- Ru diffusion along the fcc Rh Σ3[1-10](111) STGB: DFT (PBEsol) (remark: the same calculation in r2SCAN missed its lab check; not relaxed in its magnetic state) energy change on segregation from the lowest-energy site in bulk Rh (negative if energetically favourable) -0.02 eV